Calculated properties

r²SCAN predicts that Ni6 Ti7 [R-3m, #166] has an elastic modulus c11 of 299 GPa, an elastic modulus c12 of 95.3 GPa, an elastic modulus c13 of 104 GPa, an elastic modulus c33 of 271 GPa, an elastic modulus c44 of 58.7 GPa and an elastic modulus c14 of 2.1 GPa.

r²SCAN+rVV10 gives Cl8 Sn1 Y2 [C2/m, #12] an electron band mass of 1.50 m_0.

r²SCAN gives Ir2 La1 Sb1 Sn1 [P4/nmm, #129] a Sn 5s electron count per atom (filled states) of 1.3, a DOS-weighted average of E − E_F over occupied Sn 5s states of -8.24 eV, a Sn 5p electron count per atom (filled states) of 2.7, a DOS-weighted average of E − E_F over occupied Sn 5p states of -3.53 eV, a Sb 5s electron count per atom (filled states) of 1.5 and a DOS-weighted average of E − E_F over occupied Sb 5s states of -10.52 eV.

r²SCAN predicts that Hf1 Mg1 N1 Sc2 [P4/mmm, #123] has a reflectivity for light of wavelength 450 nm of 48 %, a reflectivity for light of wavelength 550 nm of 46 %, a reflectivity for light of wavelength 633 nm of 48 % and a reflectivity for light of wavelength 650 nm of 49 %.